{"compound": "ZrO2 (polar orthorhombic Pca2₁) doped with Y on 12.5% of the cation sublattice and charge-balanced by vacancies on 3.12% of O sites", "system": "(111) thin film under +2% biaxial strain, one quasirandom Zr28Y4O62 supercell", "method": "r2SCAN", "remark": "not checked against measurements; the polar phase is strongly distorted; a more distorted form of the stress-free polar phase is lower", "mean optical permittivity": 4.81}
{"compound": "monoclinic P21/c HfO2 with 6.25% cation-site Lu doping and 1.56% of O sites vacant for charge compensation", "system": "fully relaxed Hf30Lu2O63 supercell, one special quasi-random structure", "method": "r2SCAN", "remark": "not checked against measurements", "mean optical permittivity": 4.49}
{"compound": "monoclinic (P21/c) HfO2 with Y on 12.5% of the cation sites, Ti on 6.25% of the cation sites and compensating vacancies on 3.12% of the O sites", "system": "stress-free, one quasi-random Hf26Y4Ti2O62 cell", "method": "HSE06", "remark": "not checked against measurements", "mean optical permittivity": 4.20}
{"compound": "t-phase (P42/nmc) ZrO2 with Gd and Ga dopants on 3.12% and 3.12% of the cation sites and compensating vacancies on 1.56% of the O sublattice", "system": "fully relaxed Zr30GdGaO63 supercell, one special quasi-random structure", "method": "HSE06", "remark": "not checked against measurements", "mean optical permittivity": 4.67}
{"compound": "Si-doped t-Hf0.5Zr0.5O2 (P42/nmc, 3.12% Si on cation sites)", "system": "fully relaxed Zr16Hf15SiO64 supercell, one special quasi-random structure", "method": "PBEsol", "remark": "not checked against measurements", "mean optical permittivity": 5.34}
{"compound": "monoclinic (P21/c) ZrO2 with Y on 12.5% of the cation sites and Nb on 12.5% of the cation sites", "system": "stress-free, one quasi-random Zr24Y4Nb4O64 cell", "method": "LDA", "remark": "not checked against measurements", "mean optical permittivity": 5.41}
{"compound": "t-phase (P42/nmc) ZrO2 with Al and Gd dopants on 3.12% and 3.12% of the cation sites and compensating vacancies on 1.56% of the O sublattice", "system": "fully relaxed Zr30AlGdO63 supercell, one special quasi-random structure", "method": "PBEsol", "remark": "not checked against measurements", "mean optical permittivity": 5.47}
{"compound": "tantalum- and nitrogen-doped tetragonal HfO2 (space group P42/nmc) with Ta on 6.25% of the cation sites and N on 3.12% of the anion sites", "system": "fully relaxed Hf30Ta2O62N2 supercell, one special quasi-random structure", "method": "r2SCAN+rVV10", "remark": "not checked against measurements; the tetragonal cell is distorted, and is tetragonal only on average", "mean optical permittivity": 4.85}